Formula	Space group	Method	Average distance between Ga and its 11 nearest neighbours [angstrom]	Average distance between Al and its 11 nearest neighbours [angstrom]
Rh4AlGa3Ge2	Cm, no. 8	DFT-r2SCAN	2.788	2.768
Co6Al3Ga5	Pm, no. 6	DFT-r2SCAN	2.600	2.612